Within PET-OMAD-S (machine-learned potential), Sr4AlGa5 (Amm2) (remark: doubtful: the cell and its end members may not have kept one structure) is found to have a ΔH_mix relative to Sr2Ga3 (Cmcm) and Sr2Al3 (Cmcm) of -4.426 meV per atom.